DFT results

TiTa2NbC4 [R3m, no. 160], neutral antisite niobium on the tantalum sublattice (Nb_Ta) (site 2 of 2), 32-atom cell, chemical potentials of the pure elements by MACE-MPA-0 (machine-learned potential) => E_f 0.25 eV
Cd2Zn2S3Se [P3m1, no. 156], neutral sulfur vacancy defect (Vac_S) (next to 4 Cd), 32-atom cell, chemical potentials of the pure elements by GGA-PBEsol => E_f 2.66 eV
Hf3NbC4 [R-3m], neutral Hf vacancy (site 2 of 2), 32-atom cell, from the pure elements by r²SCAN+rVV10 => E_f 9.47 eV
Hf3Ti2Ga3 [P63/mcm, no. 193], neutral antisite hafnium on the titanium sublattice (Hf_Ti), 32-atom cell, chemical potentials of the pure elements by r²SCAN (remark: doubtful: it includes the strain energy of another functional's geometry) => E_f 0.37 eV
TaWS2Se2 [P3m1, no. 156], neutral antisite tantalum on the tungsten sublattice (Ta_W), 24-atom cell, chemical potentials of the pure elements by PBE+D3(BJ) => E_f -0.76 eV
9R-ZnS, neutral oxygen interstitial (O_i), S-rich case, periodic cell with 24 atoms by r²SCAN (remark: doubtful: it includes the strain energy of another functional's geometry) => E_f 0.11 eV
WMoSe4 [P-6m2, no. 187], neutral hydrogen interstitial (H_i), 24-atom cell, chemical potentials of the pure elements by DFT-LDA (remark: doubtful: it includes the strain energy of another functional's geometry) => E_f 0.67 eV
ZrCl4 [P2/c, no. 13], neutral chlorine vacancy defect (Vac_Cl) (2-fold site), Zr-rich case, periodic cell with 30 atoms by MACE-MPA-0+D3(BJ) (machine-learned potential) => E_f 0.72 eV
ZnAl6 [R-3m, no. 166], neutral aluminum vacancy defect (Vac_Al) (site 2 of 3), Al-rich case, periodic cell with 28 atoms by DFT-LDA (remark: doubtful: it includes the strain energy of another functional's geometry) => E_f 1.00 eV
Hf2SSe2Te [P3m1, no. 156], neutral antisite selenium on the tellurium sublattice (Se_Te), 24-atom cell, chemical potentials of the pure elements by r²SCAN+D3(BJ) => E_f -0.93 eV
Sb4SeTe5 [C2/m], neutral Sb interstitial, 30-atom cell, from the pure elements by PBE+D3(BJ) => E_f 2.32 eV
Sb2Te3 [R-3m, no. 166], neutral antisite antimony on the tellurium sublattice (Sb_Te) (6-fold site), Te-rich case, periodic cell with 35 atoms by MACE-MPA-0+D3(BJ) (machine-learned potential) => E_f 1.01 eV